{"compound": "La,Nb-codoped polar orthorhombic HfO2 (Pca2₁) with 6.25% La and 6.25% Nb on the cation sites", "system": "coherent with the (001) plane of the polar phase at +2% biaxial strain, in its own most stable orientation, one SQS supercell (Hf28La2Nb2O64)", "method": "r2SCAN+rVV10", "effective coordination number of La": 6.8, "mean bond length of La [Å]": 2.385, "effective coordination number of Hf": 6.5, "mean bond length of Hf [Å]": 2.138, "effective coordination number of Nb": 5.9, "mean bond length of Nb [Å]": 2.033}